At the r2SCAN on HSE06 geometries level, a Hf_Y-H_i pair in C-type Y2O3 (charge +1, spin 1/2, on the Y site with 6 O at a mean 2.28 Å, about C1 symmetry, nucleus: Y with 6 O at 2.26 to 2.33 Å and 1 H at 2.41 Å, 2.41 Å from the atom with the most spin) (remark: this charge is never the stable one) shows a local spin population from Voronoi analysis of -0.005 electrons.

According to DFT-HSE06, Bi on Si's site in alpha-quartz SiO2 in P3221 (charge 0, spin 1/2, about C1 symmetry, nucleus: Si with 4 O at 1.59 to 1.63 Å, 1.62 Å from the atom with the most spin) has a local spin population from Voronoi analysis of 0.001 electrons, a PAW-sphere s spin population of the atom of -0.001 electrons, a p-orbital spin population in the atom's PAW sphere of -0.001 electrons and an atomic d spin population ρd (PAW sphere) of 0.002 electrons.

According to DFT-HSE06, an Y_Hf-H_i pair in monoclinic HfO2 (charge -1, spin 1/2, about C1 symmetry, nucleus: Y with 7 O at 2.15 to 2.35 Å and 1 H at 2.73 Å, part of the defect, 4.23 Å from the atom with the most spin) (remark: this charge is never the stable one) has a local spin population from Voronoi analysis of 0.000 electrons.

According to PBEsol on HSE06 geometries, a B_C-P_Si pair in 3C-SiC in F-43m, cubic (3C polytype, charge +1, spin 1/2, about Cs symmetry, nucleus: P with 3 C at 1.83 Å and 1 B at 1.86 Å, part of the defect, 1.86 Å from the atom with the most spin) (remark: probably depends on the cell's size) has a local spin population from Voronoi analysis of 0.007 electrons.

According to DFT-HSE06, a Se_Si-Te_Si pair in Si (charge +1, spin 1/2, about C3v symmetry, nucleus: Te with 3 Si at 2.57 Å, part of the defect, 4.08 Å from the atom with the most spin) (remark: probably depends on the cell's size; sensitive to the k-mesh) has a local spin population from Voronoi analysis of 0.011 electrons, a PAW-sphere s spin population of the atom of 0.006 electrons, a p-orbital spin population in the atom's PAW sphere of -0.002 electrons and an atomic d spin population ρd (PAW sphere) of 0.002 electrons.

According to DD-PBE0 on HSE06 geometries, Na_Al in alpha-Al2O3 (charge +1, spin 3/2, about C3 symmetry, nucleus: Al with 6 O at 1.83 to 2.00 Å, 1.86 Å from the atom with the most spin, mean of 3 alike) (remark: the ground state is unsure) has a local spin population from Voronoi analysis of -0.004 electrons.

At the DFT-HSE06 level, Mn_Ge in Ge (at the measured lattice, charge -2, spin 5/2, about Td symmetry, nucleus: Mn with 4 Ge at 2.45 to 2.46 Å, part of the defect and with the most spin) shows a local spin population from Voronoi analysis of 4.628 electrons, a PAW-sphere s spin population of the atom of 0.041 electrons, a p-orbital spin population in the atom's PAW sphere of 0.082 electrons and an atomic d spin population ρd (PAW sphere) of 4.138 electrons.

According to r2SCAN on HSE06 geometries, As on N's site next to Mn on Ga's site in wurtzite GaN in P63mc (charge -1, spin 5/2, about C3v symmetry, nucleus: Mn with 3 N at 2.05 Å and 1 As at 2.35 Å, part of the defect and with the most spin) has a local spin population from Voronoi analysis of 4.350 electrons.